Calculated properties

DFT-PBEsol run on Ga3Al2N2Sb3 (Imm2) finished: formation energy = -0.11 eV atom⁻¹
MACE-MPA-0+D3(BJ) (machine-learned potential) run on Sr2OI2 (Cmmm) finished: formation energy = -2.24 eV atom⁻¹
DFT-PBEsol run on NbV3O8 (Cm), spins ferromagnetic finished: formation energy = -2.48 eV atom⁻¹
PW91 run on Al2CS (P3m1) (remark: doubtful: it includes the strain energy of another functional's geometry) finished: formation energy = -0.52 eV atom⁻¹
MACE-MPA-0 (machine-learned potential) run on ReRu (R-3m) finished: formation energy = 0.05 eV atom⁻¹
MACE-MPA-0 (machine-learned potential) run on Ba2SmPaO6 (Fm-3m) finished: formation energy = -3.44 eV atom⁻¹
MACE-MPA-0 (machine-learned potential) run on WMoN2 (P63/mmc) finished: formation energy = -0.34 eV atom⁻¹
DFT-PBE run on Sc2Os3Co2B4 (Pbam) finished: formation energy = -0.51 eV atom⁻¹